Simulation summary

When O3-type CoNaO2 is calculated with hybrid DFT (HSE06), the high-frequency relative permittivity is 4.53, the index of refraction is 2.13, the birefringence Δn is 0.529, the electronic zero-frequency reflectivity R(0) is 0.130 and the α_e is 4.80 Å³ per formula unit.
We ran r²SCAN+rVV10 on Sn2CaO3 in #62 (at 600 K) and found that its 100 × F_cubic/F_harmonic at classical thermal displacements is 28, its four-phonon share of heat-carrying phonon scattering in per cent is 14 and its 100 × κ_C/(κ_P + κ_C) is 9.